Computed values

asymmetric 52.2° grain boundary (5 -11 3)/(-5 -9 7) (Σ31) in fluorite CoSi2
functional: RPBE
remark: not checked against measurements; may depend on the cell's size
grain-boundary energy γGB: 1.07 J/m²

Σ13 (320) twin boundary in B20 CoSi
functional: RPBE
remark: not checked against measurements
grain-boundary energy, γGB: 1.250 J/m²

Σ67 (337)[1-10] symmetric tilt grain boundary in fcc Al
functional: DFT-r2SCAN
remark: this method missed its lab check; a lower structure may exist
grain-boundary energy γGB: 0.483 J/m²
interfacial excess volume per unit area: 0.24 angstrom

(123) twin boundary in C54 TiSi2, conventional cell with a the shortest and c the longest edge
functional: DFT-PBEsol
remark: not checked against measurements; a lower structure may exist
grain-boundary energy, γGB: 1.654 J/m²

Σ29 (730)[001] symmetric tilt grain boundary in rock-salt TiN
functional: DFT-PBEsol
remark: not checked against measurements
grain-boundary energy, γGB: 2.097 J/m²

the Σ51 (551)[1-10] symmetric tilt grain boundary in rock-salt MgO
functional: DFT-HSE06
remark: not checked against measurements; a lower structure may exist
grain-boundary energy, γGB: 1.891 J/m²

C11b MoSi2 (323) twin boundary
functional: DFT-PBEsol
remark: not checked against measurements
grain-boundary energy, γGB: 1.619 J/m²

symmetric Σ11 (113)/[1-10] tilt boundary in FCC Ag
functional: DFT-PBEsol
remark: the same calculation in r2SCAN missed its lab check; sensitive to the k-points
grain-boundary energy, γGB: 0.221 J/m²

asymmetric 52.2° grain boundary (3 -4 0)/(2 -11 10) (Σ75) in CsCl-type IrAl
functional: DFT-PBEsol
remark: not checked against measurements
grain-boundary energy γGB: 1.54 J/m²

Σ27 (115)[1-10] symmetric tilt grain boundary in rock-salt TiC
functional: DFT-r2SCAN
remark: not checked against measurements
grain-boundary energy γGB: 1.878 J/m²
interfacial excess volume per unit area: 0.41 angstrom

Σ19 (532)[-111] symmetrical tilt grain boundary in body-centered cubic tungsten
functional: RPBE
remark: the same calculation in r2SCAN missed its lab check
grain-boundary energy, γGB: 2.046 J/m²

the Σ27 (115)[1-10] symmetric tilt grain boundary in fcc Ir
functional: DFT-r2SCAN
remark: this method missed its lab check
grain-boundary energy γGB: 1.663 J/m²
interfacial excess volume per unit area: 0.34 angstrom

asymmetric 33.6° grain boundary (-2 -13 5)/(-3 -3 2) (Σ33) in CsCl-type OsAl
functional: DFT-r2SCAN
remark: not checked against measurements
grain-boundary energy γGB: 1.61 J/m²

fcc rhodium bicrystal with a Σ3 (111) symmetric tilt boundary, common axis [1-10]
functional: DFT-r2SCAN
remark: this method missed its lab check; sensitive to the k-points
grain-boundary energy, γGB: 0.132 J/m²
grain boundary excess volume per unit area: 0.00 angstrom

Σ5 (430)/(100)[001] asymmetric tilt grain boundary in CsCl-type RuAl
functional: RPBE
remark: not checked against measurements; may depend on the cell's size
grain-boundary energy, γGB: 1.270 J/m²

(11-20) twinning boundary in the WC-type phase of MoP
functional: DFT-r2SCAN
remark: not checked against measurements
grain-boundary energy γGB: 0.952 J/m²
interfacial excess volume per unit area: 0.46 angstrom

asymmetric 61.9° grain boundary (1 -5 5)/(-7 -1 1) (Σ17) in fcc Au
functional: DFT-PBEsol
remark: not checked against measurements
grain-boundary energy γGB: 0.37 J/m²

Σ39 (752)[-111] symmetric tilt grain boundary in bcc Ta
functional: DFT-r2SCAN
remark: this method missed its lab check
grain-boundary energy γGB: 1.352 J/m²
interfacial excess volume per unit area: 0.10 angstrom

the asymmetric 43.1° grain boundary (3 -15 5)/(13 -9 3) (Σ37) in CsCl-type NiAl
functional: DFT-PBEsol
remark: not checked against measurements
grain-boundary energy γGB: 1.27 J/m²

β-Sn symmetric tilt GB (rotation axis [1-10], GB plane (334))
functional: RPBE
remark: the same calculation in r2SCAN missed its lab check; a lower structure may exist; the boundary is a wide layer
grain-boundary energy, γGB: 0.223 J/m²

(42-63) twin grain boundary in WC-structure TaN
functional: DFT-PBEsol
remark: not checked against measurements; a lower structure may exist
grain-boundary energy, γGB: 3.187 J/m²

Σ21 (111) twist grain boundary in fcc Cu
functional: DFT-PBEsol
remark: the same calculation in r2SCAN missed its lab check
grain-boundary energy, γGB: 0.424 J/m²

Σ9 (110)/(-7-78)[1-10] asymmetric tilt grain boundary in bcc Mo
functional: RPBE
remark: the same calculation in r2SCAN missed its lab check
grain-boundary energy, γGB: 2.028 J/m²

(105)[010] symmetric tilt GB in C11b-structured WSi2
functional: RPBE
remark: not checked against measurements
grain-boundary energy, γGB: 1.630 J/m²